Simulation summary

With r2SCAN with half a core hole, we obtain for the mean spectrum of 8 random O atoms in InGaZnO4 in a low-density amorphous state at 5.24 g/cm³ (no defects, quench #8, broadening = 1 eV, energy calibrated to expt. ZnO peak) (remark: such values missed their lab check; a learned potential made the glass) a X-ray absorption onset E_onset at the O K edge (0.25 Mb criterion) of 531.77 eV, an intensity-weighted mean energy of the O K-edge absorption (528–548 eV) of 538.64 eV and an O K-edge absorption peak energy (single peak) of 537.7 eV.